Simulation summary

Crystal & Space group & System & Theory & Remark & Result \\
\hline
Sc$_6$Cu$_2$O & P2$_1$/c & Fe$_{Cu}$ defect, 1-in-8 replacement & optB88-vdW & - & calculated energy of the lowest unoccupied state relative to the highest occupied state 0.000 eV \\
La$_3$NiAlS$_7$ & P6$_3$ & As$_{S}$ defect (site 3 of 3), 1-in-28 replacement & PBEsol & not the ground state & calculated energy of the lowest unoccupied state relative to the highest occupied state 0.132 eV \\
Ga3AlAs3Sb & R3m & neutral Sb vacancy (next to 3 Al and 1 Ga), 48-atom cell & r2SCAN & - & calculated energy of the lowest unoccupied state relative to the highest occupied state 0.000 eV \\
Be$_2$La$_2$O$_5$ & C2/c & N$_{O}$ defect (site 3 of 4), 1-in-20 replacement & DD-r²SCANH & - & calculated energy of the lowest unoccupied state relative to the highest occupied state 3.328 eV; total magnetization of the cell 1 μB; highest spin moment of any atom 0.582 μB \\
alpha-PbO & - & Ir$_{Pb}$ defect, 1-in-16 replacement & LDA & - & calculated energy of the lowest unoccupied state relative to the highest occupied state 0.000 eV \\
Sc$_4$C$_3$ & I-43d & - & PBEsol & - & calculated energy of the lowest unoccupied state relative to the highest occupied state 0.183 eV \\
Zn$_2$SnGeAs$_4$ & I-4 & - & rev-vdW-DF2 & - & calculated energy of the lowest unoccupied state relative to the highest occupied state 0.026 eV \\
In$_3$Ga$_3$As$_2$Sb$_4$ & Pmm2 & Ge$_{Ga}$ defect (site 1 of 3), 1-in-6 replacement & HSE06 & - & calculated energy of the lowest unoccupied state relative to the highest occupied state 0.000 eV \\